DFT results

Compound  Symmetry  Method  Result  measured
scheelite-type YAsO4  -  r2SCAN meta-GGA  ρ 5.41 g/cm³; decomposition energy ΔEd (compound minus competing phases) 7 meV/atom; energy of cohesion 5.67 eV per atom  YAsO4 (chernovite, I41/amd): density 4.866 g/cm³ (single crystal, calculated from X-ray cell)
hexagonal zirconium manganese aluminum arsenide Zr3Mn3AlAs2  P-62m, no. 189  r2SCAN meta-GGA  ρ 6.68 g/cm³; energy of cohesion 4.79 eV per atom; DOS(EF) 0.341 per eV per atom  -
hexagonal Ce2In intermetallic  P6_3/mmc, no. 194  r2SCAN+rVV10  ρ 7.44 g/cm³; energy of cohesion 4.15 eV per atom  -
NiCuSi  P63/mmc  r2SCAN meta-GGA  ρ 7.44 g/cm³; decomposition energy ΔEd (compound minus competing phases) 51 meV/atom; energy of cohesion 4.68 eV per atom; DOS(EF) 0.23 per eV per atom  -
hexagonal potassium magnesium oxide K6MgO4  P6_3mc, no. 186  r2SCAN meta-GGA  ρ 2.64 g/cm³; decomposition energy ΔEd (compound minus competing phases) -16 meV/atom; energy of cohesion 3.16 eV per atom  -
orthorhombic K3Cu3Se2S  Cmcm, no. 63  r2SCAN+rVV10  ρ 3.28 g/cm³; decomposition energy ΔEd (compound minus competing phases) 28 meV/atom; energy of cohesion 3.43 eV per atom  -
trigonal GeW6Mo12Se36  P-3m1, no. 164  r2SCAN+rVV10  ρ 7.38 g/cm³; decomposition energy ΔEd (compound minus competing phases) 62 meV/atom; energy of cohesion 4.70 eV per atom; DOS(EF) 0.17 per eV per atom  -
tetragonal praseodymium iron cobalt silicide Pr2FeCoSi6  P4mm, no. 99  r2SCAN meta-GGA  ρ 5.68 g/cm³; decomposition energy ΔEd (compound minus competing phases) 42 meV/atom; DOS(EF) 0.32 per eV per atom  -
monoclinic thallium lead copper oxide TlPbCuO2  P2_1/m, no. 11  r2SCAN+rVV10  ρ 8.17 g/cm³; energy of cohesion 3.83 eV per atom  -
tetragonal thallium indium chloride TlInCl4  I-42m, no. 121  r2SCAN+rVV10  ρ 3.97 g/cm³; decomposition energy ΔEd (compound minus competing phases) 63 meV/atom; energy of cohesion 3.05 eV per atom  -
chalcopyrite CuGaSe2  I-42d  r2SCAN+rVV10  ρ 5.62 g/cm³; decomposition energy ΔEd (compound minus competing phases) -41 meV/atom; energy of cohesion 3.70 eV per atom  density 5.56 g/cm³ (chalcopyrite), cohesive energy 3.456 eV per atom (heat of atomization)
orthorhombic CaPd6Tl intermetallic  Pmma, no. 51  r2SCAN meta-GGA  ρ 10.89 g/cm³; decomposition energy ΔEd (compound minus competing phases) 41 meV/atom; energy of cohesion 3.96 eV per atom; DOS(EF) 0.78 per eV per atom  -
rhombohedral Li2Sr3Rh7 intermetallic  R-3m, no. 166  r2SCAN meta-GGA  ρ 7.63 g/cm³; energy of cohesion 4.10 eV per atom; DOS(EF) 0.63 per eV per atom  -
B2 YZn  Pm-3m, no. 221  r2SCAN meta-GGA  ρ 5.65 g/cm³; decomposition energy ΔEd (compound minus competing phases) -22 meV/atom; energy of cohesion 3.18 eV per atom; DOS(EF) 0.95 per eV per atom  -
monoclinic barium bismuth aluminum oxide Ba3BiAlO3  P2_1/m, no. 11  r2SCAN meta-GGA  ρ 5.55 g/cm³; decomposition energy ΔEd (compound minus competing phases) 25 meV/atom; energy of cohesion 5.10 eV per atom  -
orthorhombic potassium copper sulfide KCu5S3  Aem2, no. 39  r2SCAN meta-GGA  ρ 5.16 g/cm³; energy of cohesion 3.65 eV per atom  -
bixbyite-type Zr2ON2  Ibca, no. 73  r2SCAN meta-GGA  ρ 5.77 g/cm³; decomposition energy ΔEd (compound minus competing phases) 11 meV/atom; energy of cohesion 7.15 eV per atom  -
monoclinic Fe2SbTe3  Pm, no. 6  r2SCAN meta-GGA  ρ 7.99 g/cm³; decomposition energy ΔEd (compound minus competing phases) 96 meV/atom; energy of cohesion 3.14 eV per atom; DOS(EF) 0.10 per eV per atom  -
smithsonite (ZnCO3)  R-3c, no. 167  r2SCAN+rVV10  ρ 4.51 g/cm³; decomposition energy ΔEd (compound minus competing phases) -127 meV/atom; energy of cohesion 5.21 eV per atom  density 4.4 g/cm³ (hexagonal, 293 K)
InAlSe2  I4/mcm  r2SCAN meta-GGA  ρ 4.78 g/cm³; decomposition energy ΔEd (compound minus competing phases) 49 meV/atom; energy of cohesion 3.56 eV per atom  -
orthorhombic barium copper gallium silicide Ba4CuGaSi2  Amm2, no. 38  r2SCAN+rVV10  ρ 4.83 g/cm³; decomposition energy ΔEd (compound minus competing phases) 58 meV/atom; energy of cohesion 3.61 eV per atom; DOS(EF) 0.41 per eV per atom  -
cubic holmium rhodium carbide HoRh3C  Pm-3m, no. 221  r2SCAN meta-GGA  ρ 11.38 g/cm³; decomposition energy ΔEd (compound minus competing phases) 18 meV/atom; DOS(EF) 0.09 per eV per atom  -
monoclinic Gd2O3  C2/m, no. 12  r2SCAN meta-GGA  ρ 8.32 g/cm³; decomposition energy ΔEd (compound minus competing phases) 21 meV/atom; energy of cohesion 7.01 eV per atom  density 8.298 g/cm³ (monoclinic)
Rh8Sn13Te12  R-3  r2SCAN+rVV10  ρ 7.85 g/cm³; decomposition energy ΔEd (compound minus competing phases) 42 meV/atom; energy of cohesion 4.16 eV per atom; DOS(EF) 0.15 per eV per atom  -